Calculated properties

Crystal & Space group & System & Functional & Remark & net magnetic moment μ [μ_B/atom] & measured \\
\hline
MgIr2CoC & P4/mmm & - & BLYP & doubtful & 0.23 & - \\
CrMnTi$_4$ & Cmme, no. 67 & (2+2) SL & r2SCAN+SOC & - & 0.31 & - \\
InPdNiCoSb & Pmc2$_1$, no. 26 & (2+2) SL & GAM & doubtful & 0.17 & - \\
PtRuFe & I4mm, no. 107 & - & LDA & not the ground state & 0.51 & - \\
β-Co & - & - & TM & - & 1.69 & saturation moment per atom = 1.7 μB (close-packed cubic) \\
Ni$_3$PtMn$_2$ & P4/mmm, no. 123 & - & GGA-PBEsol & - & 1.30 & - \\
MoCs$_2$Br$_6$ & P-3m1, no. 164 & - & HSE & - & 0.22 & - \\
RuFeK$_2$O$_6$ & Fm-3m, no. 225 & (1+1) SL & BLYP+SOC & - & 0.32 & - \\
Mn$_2$SSe$_2$ & - & free-standing 2D crystal & rVV10 & - & 1.55 & - \\
RhMn$_3$Zr$_4$ & P4/mmm, no. 123 & - & r²SCAN & - & 0.85 & - \\
ZrTaNbMoS8 & Pm & 2 + 2 superlattice & LDA & - & 0.00 & - \\
Fe$_3$MnZr$_2$Hf$_2$ & P4/mmm, no. 123 & (4+4) SL & HISS & doubtful: the cell isn't fully relaxed & 1.10 & - \\
MnMgSe$_2$ & P4/mmm, no. 123 & (1+1) SL & WC & not the ground state & 1.17 & - \\
CoZr$_2$ & I4/mmm, no. 139 & - & GGA-PBEsol & - & 0.15 & - \\
CeSeCl & P4/nmm, no. 129 & - & r²SCAN & - & 0.33 & - \\
CrLuO$_4$ & I4$_1$/amd, no. 141 & - & r²SCAN & - & 0.17 & - \\
Pt$_4$IrCoMn$_2$ & P4/mmm, no. 123 & (2+2) SL & GGA-PBEsol & not the ground state & 1.08 & - \\
Ti$_3$Zr$_3$CN$_2$ & P31m, no. 157 & (1+1) SL & HISS & doubtful & 0.29 & - \\
CoPtCu & C2/m & - & GGA-PBEsol & - & 0.63 & - \\
Ir$_6$MoMn & P-6m2, no. 187 & (1+1) SL & TM & - & 0.32 & - \\
Co$_4$Ir & I4/m, no. 87 & - & MS-B86bl & - & 1.58 & - \\
LuScMn2Ru2Ge4 & C222 & - & optPBE-vdW & - & 0.56 & - \\
Ir$_5$Mn & Cmmm, no. 65 & - & r²SCAN & - & 0.35 & - \\
ordered Co$_3$Al$_{0.5}$Ga$_{0.5}$ & P4/nmm, no. 129 & (2+2) SL & MS-PBEl & doubtful: the run may have ended in a false, metastable or unconverged electronic or spin state & 1.12 & - \\